r2SCAN on r2SCAN+rVV10 geometries gives a surface Al atom (bonded to 3 N, and to Cl of the adsorbate; level with the adsorbate-free surface's top heavy atom; Al-N 1.78 to 1.90 Å, Al-adsorbate Cl 2.29 Å; one of 2 alike) beside intact adsorbed TaCl5 on bare AlN(10-10) (coverage 1.08 per nm²) (remark: partly dissociated, with a bond stretched by over 18%; at best metastable, as a reacted form is lower) an atoms-in-molecules (AIM) charge on Al in the ground state of 2.38 e and a Bader charge of Al with the core hole (hole charge included) of 2.62 e. r2SCAN on r2SCAN+rVV10 geometries gives a surface Al atom (bonded to 3 O, and to I of the adsorbate; 0.4 Å above the adsorbate-free surface's top heavy atom; one of 3 alike) beside intact adsorbed TiI4 on clean α-Al2O3(0001) (coverage 0.73 per nm²) (remark: partly dissociated, with a bond stretched by over 18%; at best metastable, as a reacted form is lower) an atoms-in-molecules (AIM) charge on Al in the ground state of 2.43 e, a Bader charge of Al with the core hole (hole charge included) of 2.62 e and a range (max − min) of Al 2p3/2 shifts over like atoms in the initial-state approximation of 0.16 eV.